Computed values

Crystal  Space group  Theory  Result  observed
MoS₂Br₁₂  C2/m, monoclinic  DFT-HSE06  theoretical smallest direct gap 1.34 eV  -
ZnCu₂SiTeSe₃  Cm, monoclinic  DFT-HSE06  theoretical smallest direct gap 1.34 eV; theoretical SOC-corrected band gap 1.26 eV; theoretical Eg^dir (with SOC) 1.26 eV  -
AgF (silver fluoride)  P6̄m2, hexagonal  DFT-HSE06  theoretical smallest direct gap 2.59 eV; theoretical SOC-corrected band gap 1.34 eV; theoretical Eg^dir (with SOC) 2.44 eV  AgF (Fm-3m): smallest direct gap = 4.63 eV (single crystal, direct transition at zone centre); AgF (phase not stated): band gap = 2.8 eV (single crystal, indirect)
BiAg₂Rb₄As  Amm2, orthorhombic  DFT-HSE06  theoretical smallest direct gap 1.57 eV; theoretical SOC-corrected band gap 1.33 eV; theoretical Eg^dir (with SOC) 1.40 eV  -
SnTlLiSe₂  C2/m, monoclinic  DFT-HSE06  theoretical smallest direct gap 1.43 eV; theoretical SOC-corrected band gap 0.84 eV; theoretical Eg^dir (with SOC) 1.37 eV  -
Cu₂Y₂O₂TeSe  P4mm, tetragonal  DFT-HSE06  theoretical smallest direct gap 2.04 eV; theoretical SOC-corrected band gap 1.86 eV; theoretical Eg^dir (with SOC) 1.86 eV  -
AgSb₅O₁₃  Cmcm, orthorhombic  DFT-HSE06  theoretical smallest direct gap 2.17 eV; theoretical SOC-corrected band gap 2.06 eV; theoretical Eg^dir (with SOC) 2.07 eV  -
Zr₂EuPbO₆  Imm2, orthorhombic  DFT-HSE06  theoretical smallest direct gap 1.91 eV  -
Rb2SnP2  Ibam  DFT-HSE06  theoretical smallest direct gap 2.37 eV; theoretical SOC-corrected band gap 2.08 eV; theoretical Eg^dir (with SOC) 2.37 eV  -
Fe₄Mn₉O₂₄  Cm, monoclinic  DFT-HSE06  theoretical smallest direct gap 2.37 eV  -
WK₃O₃F₃  R3, rhombohedral  DFT-HSE06  theoretical smallest direct gap 6.21 eV; theoretical SOC-corrected band gap 6.13 eV; theoretical Eg^dir (with SOC) 6.13 eV  WK3O3F3 (monoclinic, Cm): band gap = 4.3 eV (298 K, minimum energy of interband transitions); WK3O3F3 (phase not stated): band gap = 4.3 eV (single crystal, inter-band transition energy)
SiP₂S₆  R3, rhombohedral  DFT-HSE06  theoretical smallest direct gap 2.81 eV; theoretical SOC-corrected band gap 2.55 eV  -